First-principles data

AgZnGaTe3 (No. 8) / AMSET without the carriers' screening of phonons (r²SCAN's bands fitted to HSE06's, with spin-orbit coupling) / mobility of holes at 300 K by AMSET 171 cm²/(V s) / peak power factor with holes at 300 K by AMSET 6.29 μW/(cm K²) / Seebeck coefficient with 10¹⁹ holes per cm³ at 300 K by AMSET 205 μV/K / mobility of holes at 300 K by AMSET along the second-best axis 100 cm²/(V s) / rate at which polar phonons scatter holes in the pure crystal at 300 K 29.5 per ps / share of polar phonons in the pure crystal's scattering of holes at 300 K 92 %